tetragonal Rh2TiSn (I4/mmm, No. 139); DFT (r2SCAN); atomic volume 15.5 Å³/atom
monoclinic ordered Sn0.5Ge0.5F3 (C2/c, No. 15); DFT (r2SCAN); atomic volume 13.7 Å³/atom
SrPt2Bi4 (P42/mnm); r2SCAN+rVV10; atomic volume 26.8 Å³/atom
monoclinic ZnTi9S16 (Pc, No. 7); DFT (r2SCAN); atomic volume 18.6 Å³/atom
rhombohedral La4GdSe5 (R-3m, No. 166); r2SCAN+rVV10; atomic volume 27.3 Å³/atom
tetragonal MnNi2RhN (P4/mmm, No. 123); DFT (r2SCAN); atomic volume 11.0 Å³/atom
rhombohedral CoCr2TiO6 (R3, No. 146); r2SCAN+U; atomic volume 10.0 Å³/atom
orthorhombic Li3IrH4 (Cmcm, No. 63); DFT (r2SCAN); atomic volume 9.2 Å³/atom
rhombohedral HgZr4S8 (R-3m, No. 166); r2SCAN+rVV10; atomic volume 28.6 Å³/atom
tetragonal Ba2Zn7In (P-4m2, No. 115); DFT (r2SCAN); atomic volume 22.8 Å³/atom
Mg2Zr3TaN6 (C2/m); DFT (r2SCAN); atomic volume 11.2 Å³/atom
cubic GeP2 (Pa-3, No. 205); DFT (r2SCAN); atomic volume 17.7 Å³/atom
trigonal HgRhPuO6 (P-31c, No. 163); DFT (r2SCAN); atomic volume 13.3 Å³/atom
tetragonal Fe2Rh5Cu (I4/mmm, No. 139); DFT (r2SCAN); atomic volume 13.3 Å³/atom
Cs2YbIBrCl2 (I4mm); r2SCAN+rVV10; atomic volume 38.1 Å³/atom
monoclinic Na3Bi2NpSe6 (C2/m, No. 12); r2SCAN+rVV10; atomic volume 26.5 Å³/atom